formula	symmetry	system	functional	result
delta-GaSe	-	+2% strain applied along the [1-100] axis	r2SCAN+D3(BJ)	strain energy 2.841 meV atom⁻¹; uniaxial stress (tension positive) 1.844 GPa
orthorhombic Ag<sub>2</sub>Sr<sub>2</sub>AsPO<sub>8</sub>	Amm2	-1% strain applied along the [010] axis	r²SCAN	strain energy 0.444 meV atom⁻¹; uniaxial stress (tension positive) -0.954 GPa
rhombohedral lithium scandium lead oxide (LiScPb<sub>2</sub>O<sub>6</sub>)	R3	uniaxially strained by +1.6% along [11-20], zero transverse strain	GGA-PBEsol	strain energy 1.836 meV atom⁻¹; uniaxial stress (tension positive) 2.908 GPa
ferroelectric TaLiO<sub>3</sub>	-	+1.5% isotropic strain within the (0001) plane	PET-OMat-S+D3(BJ) (machine-learned potential)	strain energy 3.373 meV atom⁻¹; average in-plane stress (tensile positive) 3.333 GPa